Computed values

amorphous In-Ga-Zn oxide (In:Ga:Zn = 5:1:3), In atom (bonded to 6 O at 2.11 to 2.37 Å), defect-free, quenched sample 1 | LAK on r²SCAN geometries (remark: such values missed their lab check, which had only other elements; a learned potential made the glass) | QCC C_Q for In-115: 217 MHz